We ran DFT (r2SCAN) on the (103) surface of YRh2Ge2 (I4/mmm) and found that its surface energy σ is 1.33 J m-2. When CaZn$_2$(0001) (P6$_3$/mmc) is calculated with DFT (r2SCAN), the surface energy σ is 0.94 J m-2.